[r2SCAN] Mg2Cd2S3Se [R3m]: a = 4.124 Å, lattice parameter c = 40.49 Å
[r2SCAN] ZnV4C2S [P-6m2]: a = 3.014 Å, lattice parameter c = 11.72 Å
[r2SCAN] In2Sc3YN6 [P3m1]: a = 3.276 Å, lattice parameter c = 15.92 Å
[PBEsol] NiTiSc [P-62m]: a = 6.271 Å, lattice parameter c = 4.314 Å, volumetric mass density = 5.138 g/cm^3, mean nearest-neighbour distance = 2.461 Å, shortest interatomic distance = 2.361 Å
[r2SCAN] blue gold (In2Au), point defect Hf_In, 12.5% Hf: a = 6.550 Å, mean distance between the dopant and its 4 nearest neighbours = 2.756 Å, per-atom volume change ΔV/V0 = -1.140 %
[PBEsol] Heusler GaCo2Fe, point defect Zn_Fe, 1 in 8: a = 5.636 Å, mean distance between the dopant and its 8 nearest neighbours = 2.478 Å, per-atom volume change ΔV/V0 = -0.025 %
[r2SCAN] Al2ZnSc2 [P4/mbm]: a = 6.569 Å, lattice parameter c = 4.410 Å
[HSE06] magnesium orthosilicate (Mg2SiO4) [Fd-3m]: a = 5.698 Å, lattice parameter c = 8.059 Å; vs lab value: a = 8.071 Å (ringwoodite)
[PBEsol] AgNiPt4 [P4/mmm]: a = 2.738 Å, lattice parameter c = 11.61 Å, volumetric mass density = 18.06 g/cm^3, mean nearest-neighbour distance = 2.660 Å, shortest interatomic distance = 2.582 Å
[HSE06] ilmenite-type ZnSiO3 [R-3]: a = 4.744 Å, lattice parameter c = 13.81 Å; vs lab value: a = 4.746, c = 13.757 Å (ilmenite)
[r2SCAN] Ca2AlF8 [C2/m]: a = 9.398 Å, lattice parameter b = 7.030 Å, lattice parameter c = 4.513 Å, volumetric mass density = 3.100 g/cm^3, mean nearest-neighbour distance = 1.978 Å, angle β between the conventional lattice vectors a and c = 111.4 degrees
[r2SCAN] InIr4Sr2Sb3 [C222], point defect Ge_Sb (4-fold site), 1 in 9: a = 6.269 Å, lattice parameter b = 6.269 Å, lattice parameter c = 11.02 Å, mean distance between the dopant and its 4 nearest neighbours = 2.565 Å, per-atom volume change ΔV/V0 = -1.121 %
[r2SCAN] SnCdCu2Te4 [I-42m], point defect Ga_Cd, 1 in 4: a = 6.260 Å, lattice parameter c = 12.30 Å, mean distance between the dopant and its 4 nearest neighbours = 2.672 Å, per-atom volume change ΔV/V0 = -0.395 %
[r2SCAN] AlInCu2Te4 [I-4], point defect Hg_In, 1 in 5: a = 6.131 Å, lattice parameter c = 12.24 Å, mean distance between the dopant and its 4 nearest neighbours = 2.817 Å, per-atom volume change ΔV/V0 = -0.247 %
[r2SCAN] KRhSe2 [R3m]: a = 3.838 Å, lattice parameter c = 21.64 Å, volumetric mass density = 5.413 g/cm^3, mean nearest-neighbour distance = 2.705 Å, shortest interatomic distance = 2.529 Å
[r2SCAN] niobium disilicide (NbSi2) [P3112]: a = 4.794 Å, lattice parameter c = 6.582 Å
[PBEsol] monoclinic lanthanum tantalate [P21/c], point defect Sc_La, 1 in 4: a = 7.621 Å, lattice parameter b = 5.445 Å, lattice parameter c = 7.690 Å, mean distance between the dopant and its 8 nearest neighbours = 2.422 Å, per-atom volume change ΔV/V0 = -2.818 %
[r2SCAN] Mg6ZnAl [P-6m2]: a = 6.147 Å, lattice parameter c = 4.921 Å
[PBEsol] Nb3ReSe8, Ta substituting for Nb (site 3 of 3) in a sheet, 1 in 9: a = 3.361 Å, lattice parameter b = 11.64 Å, vertical distance between the top and bottom atoms = 3.422 Å, mean distance between the dopant and its 6 nearest neighbours = 2.572 Å, relative change in area per atom = -0.083 %
[r2SCAN] IrTi6Ge2 [P-62m]: a = 7.251 Å, lattice parameter c = 3.216 Å
[r2SCAN] GaInSc3N5 [Imm2], point defect Ge_In, 1 in 5: a = 3.157 Å, lattice parameter b = 4.516 Å, lattice parameter c = 15.71 Å, mean distance between the dopant and its 6 nearest neighbours = 2.125 Å, per-atom volume change ΔV/V0 = -0.701 %
[HSE06] Na2LiRhH6 [Fm-3m]: a = 7.207 Å, volumetric mass density = 2.872 g/cm^3, mean nearest-neighbour distance = 1.863 Å, shortest interatomic distance = 1.653 Å
[r2SCAN] NbZr3N4 [R-3m]: a = 3.220 Å, lattice parameter c = 31.27 Å
[PBEsol] Ag2Te2Se [P-1], point defect P_Te, 1 in 14: a = 4.130 Å, lattice parameter b = 4.131 Å, lattice parameter c = 8.776 Å, mean distance between the dopant and its 4 nearest neighbours = 2.486 Å, per-atom volume change ΔV/V0 = -1.176 %